DFT results

* SiC (Iba2): DFT (PBEsol) (remark: doubtful: it includes the strain energy of another functional's geometry) alloy formation energy referenced to the Ia-3 phases of silicon and carbon -17.39 meV atom⁻¹